DFT results

compound	case	functional	remark	Cu Bader charge (ground state) [e]	Bader charge on Cu in the core-hole state, including the charge of the hole [e]	initial-state ΔBE(Cu 2p3/2) range across like atoms (max − min) [eV]
pristine Cu(100)	surface Cu atom (bonded to 8 Cu, and to Cl of the adsorbate; level with the adsorbate-free surface's top heavy atom; one of 6 alike) beside the adsorbed product of the step WCl5 → WCl4* + Cl*, coverage 0.99 × 10¹⁴ cm⁻²	r2SCAN on r2SCAN+rVV10 geometries	may be in another magnetic state; the product may have lower forms	0.13	0.61	0.23